First-principles data

β-Si$_3$N$_4$(0001) surface terminated with 6.0 NH$_2$ and 6.0 NH per nm², band of the symmetric N-H stretch of NH2 bonded to Si (one mode per cell) at the reacting site before the step N-MoF5* + N2H4 → N-MoF4(NHNH2)* + HF (earlier: MoF6 binds at N-H and loses F as HF; one surface proton had also moved), 1.5 nm² surface cell / r²SCAN+rVV10 (remark: such values missed their lab check in r2SCAN+rVV10) / harmonic wavenumber: 3504 cm-1 / anharmonic wavenumber (Morse estimate): 3347 cm-1 / harmonic wavenumber with D in place of H: 2534 cm-1